First-principles data

At the r2SCAN level, Ga2AlO4 (C2/m, #12) (temperature: 300) shows a phonon thermal conductivity κ_ph in the direction where it is highest, from the Boltzmann equation with r2SCAN at room temperature of 32.23 W/(m K), a Tr(κ_L)/3 of the isotopically pure material at room temperature (BTE, r2SCAN functional) of 20.40 W/(m K), a Γ_4ph/Γ_total of heat-carrying phonons at room temperature (r2SCAN, BTE) of 4.0 %, a phonon MFP at 50% of cumulative κ_L at room temperature from the Boltzmann transport equation with r2SCAN of 116.3 nm, an aa component of the lattice thermal conductivity tensor at room temperature (BTE with r2SCAN force constants) of 14.88 W/(m K) and a lattice contribution to the thermal conductivity along b at room temperature (Boltzmann transport, r2SCAN meta-GGA) of 32.23 W/(m K).
According to r2SCAN, BaLa2ZnS5 (I4/mcm, #140) has a total magnetic moment per atom of 0.0 Bohr magnetons per atom.
At the r²SCAN+rVV10 level, the Zr2TiGeO8(114) surface (I-4, #82) shows a surface formation energy of 1.6 J m-2.
At the r²SCAN+rVV10 level, Rb4Bi4O11F (I4/mmm, #139) shows an atomic volume of 15 Å^3/atom.
As measured, NbO2 (I41/a) has a density of 5.9 g/cm³ (X-ray) and a cohesive energy of 6.9272 eV per atom (tetragonal, 0 K). At the r2SCAN level, alpha-niobium dioxide (I41/a, #88) shows a D_calc of 5.88 g/cm3, a formation energy ΔE_cp relative to the most competing phases of -20 meV/atom and a cohesive energy per atom of 6.83 eV/atom.
According to a symmetry test for polarity (on r²SCAN+rVV10's structure), Ge5P12Se5 (P21/m, #11) has an intrinsic coercive field of 0 MV/cm.
Experimentally, WO3 (P21/c) has a smallest direct gap of 3.5 eV (direct optical gap, photoelectrochemical). At the HSE06 level, tungsten trioxide (R3m, #160) shows a calculated E_g (direct) of 4.47 eV.
At the r2SCAN level, CdTaS2 (P63/mmc, #194) shows an rms Fermi velocity of 5.35 10⁵ m/s, an a-axis plasma energy ħω_p of 4.79 eV, a plasma frequency along the b axis of 4.79 eV and a c-axis plasma frequency of 1.35 eV.
At the HSE06 level, TeSe2 (C2, #5) shows a calculated band-gap energy of 1.2 eV.
At the r2SCAN level, Cs2Hg2CdTe3S (C2/m, #12) shows an atomic volume of 38 Å^3/atom.
At the isotropic Eliashberg theory in r²SCAN level, vanadium disilicide (Fddd, #70) (spin-orbit: if heavy) shows a superconducting critical temperature T_c (isotropic Migdal–Eliashberg, r2SCAN, with any spin–orbit coupling correction) of 0.0 K.
At the r²SCAN, quasi-harmonic to first order level, Ti5Cu4B8 (Immm) shows a mode-averaged Grüneisen parameter at room temperature calculated with the r²SCAN functional of 1.57 and an isochoric temperature derivative of pressure at room temperature from r2SCAN of 4.66 MPa/K.
At the DD-RSH-CAM with spin-orbit coupling level, TiNbO3N (P21, #4) shows a calculated band-gap energy of 3.6 eV.
At the vdW-DF-cx level, K2HfReO6 (Fm-3m, #225) shows a total magnetic moment per atom of 0.0 Bohr magnetons per atom.
At the r²SCAN+rVV10 level, Be2AsI (I-42d, #122) shows a formation enthalpy of -0.3 eV/atom.
According to r²SCAN with spin-orbit coupling, Sr3Hf2O7 (Cmc21) has a r²SCAN spin-splitting energy ΔE at the VBM of 31 meV, a valence-band-edge Rashba constant calculated with r²SCAN of 0.31 eV Å, a r2SCAN share of the spin texture along one axis near the VBM of 100 %, a r²SCAN-calculated overall uniaxial share of spin polarisation at the valence band edge of 98 % and a CB-edge spin splitting Δ_c from r2SCAN of 51 meV.
At the AMSET without the carriers' screening of phonons (r²SCAN's bands fitted to HSE06's, with spin-orbit coupling) level, silicon dicarbide (R-3m, #166) (temperature: 900, bands: hse06, carriers: holes, doping: 19) shows a p-type carrier mobility at 900 K computed with AMSET of 58 cm² V⁻¹ s⁻¹, an AMSET-calculated p-type mobility at 900 K along the axis with the second-highest mobility of 49 cm² V⁻¹ s⁻¹, a relative contribution of polar optical phonons to hole scattering in the pure crystal at 900 K of 85 %, a 1/τ_POP (holes, pure crystal, 900 K) of 70.6 per ps, a μ_h (p = 10¹⁹ cm⁻³, 900 K, AMSET) of 43 cm² V⁻¹ s⁻¹ and an AMSET electrical conductivity at 900 K for a hole concentration of 10¹⁹ cm⁻³ of 68 S/cm.
At the HSE06 level, germanium nitride (I-43d, #220) shows a calculated band-gap energy of 3.4 eV.
According to r2SCAN, the YSbO4(010) surface (C2/c, #15) has a surface formation energy of 1.0 J m-2.
According to r2SCAN, Ba2C3 (I-43d, #220) has a G of 23 GPa and a Young's modulus of elasticity of 60 GPa.
At the HSE06 level, ZrSn2O6 (Pbcn, #60) shows a calculated E_g (direct) of 4.33 eV and a bandgap calculated with spin–orbit coupling (SOC) of 4.33 eV.
According to r²SCAN+rVV10, W4Se5S3 (R3m) (remark: without LO-TO splitting) has a highest phonon wavenumber at q = 0 (without LO–TO splitting) of 410 1/cm.
According to r2SCAN, ordered Cd0.5Zn0.5As2 (P21/c, #14) has a bulk modulus K of 54 GPa.
At the r2SCAN level, Ho2ZnIn3 (P3m1, #156) shows an atomic volume of 24 Å^3/atom.
At the r²SCAN+D4 level, Y2HPO2 (Cmcm) shows a formation enthalpy of -2.6 eV/atom.
According to Boltzmann equation in r²SCAN, Al6Ge4O15 (R3, #146) (temperature: 300) has a r2SCAN BTE lattice thermal conductivity at room temperature, averaged over x, y and z of 24.27 W/(m K), a minimum over directions of the r2SCAN lattice thermal conductivity (LTC) at room temperature of 15.61 W/(m K), a lattice thermal conductivity anisotropy κ_max/κ_min at room temperature (r2SCAN) of 1.8, a r2SCAN average phonon linewidth-to-frequency ratio at room temperature of 0.8 % and a ratio of coherence conductivity κ_c to total lattice thermal conductivity κ_L at room temperature (BTE with the r2SCAN functional) of 1.68 %.
At the HSE06 level, Ag2BiZn2GaTe2O12 (I41/acd, #142) shows a calculated E_g (direct) of 2.66 eV.
According to HSEsol, Ag2SiTe2Se (Cmc21, #36) (remark: without LO-TO splitting) has a highest phonon wavenumber at q = 0 (without LO–TO splitting) of 397 1/cm.
At the Boltzmann equation in r²SCAN+U level, MgTi(BO3)2 (R-3, #148) (temperature: 300) shows a r2SCAN+U BTE lattice thermal conductivity κ_lat at room temperature, averaged over x, y and z of 13.63 W/(m K), a smallest principal value of the lattice thermal conductivity tensor at room temperature from the Boltzmann transport equation with r²SCAN+U of 10.21 W/(m K), a κ_lat anisotropy ratio (max/min) at room temperature from BTE calculations using r2SCAN with a Hubbard U correction of 1.50, a r2SCAN+U BTE mode-averaged phonon linewidth normalized by frequency at room temperature of 0.95 % and a wave-like tunneling fraction of the lattice thermal conductivity at room temperature from the Boltzmann transport equation with r2SCAN+U of 2.47 %.
At the r2SCAN level, TiCoB (P-62m, #189) shows an atomic volume of 10 Å^3/atom.
At the r²SCAN, from the optical spectrum level, Ag3In8Ga (C2, #5) shows a free-carrier plasma frequency ω_p of 4.83 eV.
At the an optimally tuned hybrid (PBE-based) level, LiIn2GaAs2Se2 (P-4m2, #115) shows a tuned fraction of short-range exact exchange of 25.7 % and a quadratic spread of the Wannier function used to tune the functional of 3.70 Å².